Ga-site vacancy close to the interface of Si3N4 on the polar Al0.25Ga0.75N faces, interface 1, metal-polar (0001) surface of Al0.25Ga0.75N adjoining Si3N4: site 0.7 Å within Al0.25Ga0.75N, bonded to 4 N by HSE06 hybrid DFT (remark: one site in one model; this method missed its lab check) -> transition level above valence band of Al0.25Ga0.75N (-1/-2) 2.28 eV, transition level below conduction band of Al0.25Ga0.75N (-1/-2) 1.44 eV, transition level above valence band of amorphous Si3N4 (-1/-2) 1.54 eV, transition level below conduction band of amorphous Si3N4 (-1/-2) 2.90 eV, transition level above valence band of Al0.25Ga0.75N (-2/-3) 2.83 eV, transition level below conduction band of Al0.25Ga0.75N (-2/-3) 0.89 eV
O vacancy near the interface of SiO2 on the polar faces of Al0.25Ga0.75N, 1.0 Å on the a-SiO2 side of interface 1, Al0.25Ga0.75N(0001) metal face by r2SCAN meta-GGA (remark: one site in one model; one charge is only metastable; the same calculation in HSE06 missed its lab check) -> transition level above valence band of Al0.25Ga0.75N (0/-2) 3.35 eV
an N vacancy near the interface of Al2O3 on Al0.25Ga0.75N(0001), 1.5 Å into the Al0.25Ga0.75N from interface 1, the Ga face, (0001), of Al0.25Ga0.75N against Al2O3 by HISS (remark: one site in one model; a metastable level in HSE06; the defect moves or rebonds away from this site; includes a wider rearrangement of the stack; an unsure charge correction; the same calculation in HSE06 missed its lab check) -> transition level above valence band of Al0.25Ga0.75N (+3/+2) 3.59 eV, transition level above valence band of Al0.25Ga0.75N (+2/+1) 2.15 eV